DFT results

N2/graphene (one molecule, free-standing sheet, one C6 ring missing, 6 rim C replaced by N) | transition-state theory on RPBE-D3(0) on r2SCAN+rVV10 geometries (remark: not checked against measurements; rough, by a factor of ten or more; no tunnelling) | log10 of the rate of crossing the barrier through the sheet in s⁻¹ (per opening, from the gas at 1 bar, 25 °C) -3.9 | log10 of the rate of crossing the barrier through the sheet in s⁻¹ (per opening, from the gas at 1 bar, 400 °C) 1.4
YAlGe in Cmcm, r2SCAN cell and atomic positions, with b > c > a | HSE06 hybrid DFT | ballistic conductance per area (across the (111) plane) 0.398 ×10¹⁵ S/m²
gas-phase dissociative electron attachment e⁻ + SnH2Me2 → SnH2Me⁻ + CH3 | B2GP-PLYP-D3(BJ)//ωB97X-D3(BJ) (remark: not checked against measurements) | thermochemical threshold energy at 0 K 1.22 eV
Al substituting for Hf paired with an O vacancy at the 180° domain wall on (100) in polar orthorhombic (Pca2₁) HfO2, same sign of tetragonal distortion in both domains, no polar-layer offset, defect of charge +1 at fractional coordinates (0, 0, 0) and (0.25, -0.25, 0.25) of the paraelectric parent, 3-coordinated oxygen site, wall area 51 Å² per defect | LDA on r2SCAN+rVV10 geometries (remark: not checked against measurements; the wall slides freely from some places; the fixed cell favours places midway through a step; uncorrected for its images' field, which can attract the wall) | binding energy to the wall (positive if they attract) 0.250 eV
reaction MoO(PhEt)* → Mo(PhEt)* + O* on Mo(321), PhEt: ethylbenzene | RPBE//rev-vdW-DF2 | activation barrier from the adsorbed reactant 0.90 eV
gas-phase dissociation W(iPr)F5⁺ (in loosely held pieces) → W(iPr)F4⁺ + F | ωB97M-V//ωB97X-D3(BJ) (remark: not checked against measurements; DFT may falsely share the charge between the ion's pieces) | dissociation energy at 0 K 3.75 eV
gaseous Ir(MeCp)(CO), name: carbonyl(methylcyclopentadienyl)iridium | r2SCAN-D4//ωB97X-D3(BJ) (remark: not checked against measurements) | anion vertical detachment energy 1.68 eV
YCl2(H2O)–OY(OH)2(H2O) + H2O (aqueous Y–O cleavage, Y2O3 cluster model), 3 extra explicit H2O, pure water, hydrolysis reaction | LC-ωPBE-D3(BJ)/SMD//B3LYP-D4 (remark: this method missed its lab check; the change with temperature is unreliable; the metal has fewer neighbors than in many solids, so may react far more easily than its film; the metal may hold too few waters; ωB97M-V's barriers on metals are below measured ones; forms with a further bridge, which can be much lower, were left out) | log10 of the Eyring rate per bond in s⁻¹ (80 °C, in pure water) 7.7 | log10 of the Eyring rate per bond in s⁻¹ (160 °C, in pure water) 8.9
Ti–Ag pair (neutral atoms, isolated), lowest-lying state found, classical elastic scattering, repulsive part of the interaction, vs. relative kinetic energy | scalar-relativistic LDA (remark: not checked against measurements) | momentum-transfer cross section (at 100 eV) 3.96 Å² | momentum-transfer cross section (at 300 eV) 2.47 Å² | momentum-transfer cross section (at 1000 eV) 1.37 Å² | momentum-transfer cross section (at 3000 eV) 0.707 Å²
C–Te pair (neutral atoms, isolated), most stable electronic state found, E = 0 for the dissociated atoms | scalar-relativistic Hartree-Fock (remark: not checked against measurements) | interaction energy (0.15 Å apart) 10241.7 eV | interaction energy (0.2 Å apart) 5975.9 eV | interaction energy (0.25 Å apart) 3721.0 eV | interaction energy (0.3 Å apart) 2448.8 eV | interaction energy (0.35 Å apart) 1700.7 eV | interaction energy (0.4 Å apart) 1232.5 eV
bare Ru(0001), reaction HfCp(NMe2)3 → Hf(C5H5)(NMe2)2* + NMe2* (HfCp(NMe2)3 = (cyclopentadienyl)tris(dimethylamido)hafnium) at a full inhibitor layer of acetic acid (bound by AcOH → C2H3O2* + ½ H2; 7.6 per nm²), less one molecule per cell,, 1.57 nm² cell | rev-vdW-DF2//r2SCAN+rVV10 (remark: not checked against measurements; from a constrained structure, not a true saddle) | transition-state energy (relative to the separated reactants) 3.95 eV | activation barrier (from the adsorbed state) 4.49 eV | shift of the transition-state energy by the inhibitor (inhibited less uninhibited surface, each at its best site) 5.73 eV
appearance of F⁺ from gaseous CH2FCHF2 under electron impact (co-products: CHF2CH2 + 2 e⁻), parent molecule: 1,1,2-trifluoroethane | CCSD(T)//ωB97X-D3(BJ) | thermochemical threshold energy at 0 K 22.05 eV
CF3CHO on the (111) surface of rhodium | detailed balance with unit sticking on r2SCAN+rVV10//rev-vdW-DF2 (remark: the same calculation in rev-vdW-DF2 missed its lab check on binding energies; the slab's lower magnetic state isn't used) | log10 of the desorption rate constant in s⁻¹ (200 °C) 1.5 | log10 of the desorption rate constant in s⁻¹ (300 °C) 4.4 | log10 of the desorption rate constant in s⁻¹ (400 °C) 6.4
amorphous oxide with a metal composition of In:Ga:Zn = 1:3:2, Ga atom (bonded to 4 O; 3.71 Å from the defect) at an O vacancy holding two H (charge +2; as one H on metal and a hydroxyl; the missing O was bonded to 1 Ga and 3 Zn; nearest metals Ga at 1.7 Å, Zn at 2.1 Å, Zn at 2.2 Å, Zn at 2.7 Å and Ga at 3.0 Å) | r2SCAN meta-GGA (remark: such values missed their lab check; a learned potential made the glass; includes a lasting rearrangement of the glass) | quadrupole coupling C_Q of ⁷¹Ga 20.2 MHz | field-gradient asymmetry η 0.03
interstitial H near the interface of Si3N4 on the polar faces of GaN, 2.5 Å into the amorphous Si3N4 from interface 2, the N face, (000-1), of GaN against Si3N4, bonded to 1 N at charge +1, bonded to 1 Si at charge -1 | TASK (remark: one site in one model; a metastable level in HSE06; the H stays a proton, with its electrons on the stack's own atoms; its depth differs with its charge; the same calculation in HSE06 missed its lab check) | transition level above valence band of GaN (0/-1) 2.11 eV
the gas-phase reaction C6H5NH2 + Si(NH2)(OSiH3)3 → NH3 + Si(OSiH3)3(NHC6H5), second reactant: a molecular model of an amino group on oxide; surface modeled: silicon oxynitride | ωB97X-D3(BJ) | reaction entropy at 298 K and 1 bar -45.3 J/(mol K) | zero-point contribution to the reaction enthalpy -2.1 kJ/mol
zinc-blende SiGe, silicon-site sulfur, ordered alloy, total magnetic moment 1 μB for q = +1 and 0 μB for q = 0 | HISS + one-dimensional multiphonon theory with HSE06 coupling (remark: from an extrapolated curve; other routes probably dominate; such values missed their lab check badly, and real capture can be far faster) | direct multiphonon capture cross-section at 300 K (electron capture at charge +1) 5.3e-19 cm²
reaction CH3C* → CH3* + C* on Sc/Si-terminated ScSi(010) (axes c < a < b) | harmonic transition-state theory on RPBE//rev-vdW-DF2 (remark: the program warned about an electronic state) | log10 of the backward rate constant in s⁻¹ (300 °C, per site at unit coverages) 3.6
N_O in amorphous In-Zn oxide (In:Zn = 5:1), at an O site with original In–O bond lengths of 2.06, 2.13 and 2.24 Å, EF at the CBM, referenced to ½N2 and ½O2 | HISS (remark: a learned potential made the glass; not checked against measurements, and a related check on crystals missed; one site in one model; includes a lasting rearrangement of the glass) | formation energy (charge +1) 4.81 eV
Se adatom on freestanding monolayer 1T-HfSe2 | r2SCAN+rVV10 (remark: depends on the cell's size; not checked against measurements) | formation energy when neutral (from solid Se) 1.04 eV | formation energy when neutral (Hf-rich) 3.25 eV | formation energy when neutral (Se-rich) 1.04 eV
amorphous oxide with a metal composition of In:Ga:Zn = 2:1:1, In atom (bonded to 5 O at 2.11 to 2.24 Å) (the higher in coupling of 2 such), quenched sample no. 2, free of defects | HSE06 on r2SCAN geometries (remark: such values missed their lab check, which had only other elements; a learned potential made the glass) | quadrupole coupling C_Q of ¹¹⁵In 242 MHz
elementary step CH2CHCH2* → CH2CHCH* + H* on CoSi(100) (Co/Si termination, Si precoverage 13.7 nm⁻²), slab cell with a surface area of 1.17 nm² | r2SCAN+rVV10//rev-vdW-DF2 (remark: the same calculation in rev-vdW-DF2 missed its lab check on clean surfaces' barriers; the surface itself rearranges; the barrier may be far too high, as the path may not begin at the reactant's lowest pose; the slab's lower magnetic state isn't used) | reverse activation barrier from the separately adsorbed products 1.73 eV
m-ZrO2, hydrogen interstitial neighboring oxygen-site nitrogen, charge 0, at a 3-fold site of O, C1 symmetry, local vibrational mode: the highest of 2, mainly a stretch of N-H | r2SCAN meta-GGA | harmonic wavenumber 3383 cm-1 | harmonic wavenumber (D in place of the defect's H) 2465 cm-1 | harmonic wavenumber (¹⁵N in place of ¹⁴N at the defect's N) 3376 cm-1
ring opening of cyclic C6* to a C6* chain on the Ir(111) surface, chain-C6: a chain of bare carbon atoms, ring-C6: a ring of bare carbon atoms | rev-vdW-DF2 | C-C distance in the transition state (breaking bond) 2.31 Å | magnitude of the transition state's imaginary frequency (rigid slab) 456 cm-1 | net Bader charge on the adsorbate in the transition state -1.12 e | zero-point correction to the forward barrier -0.10 eV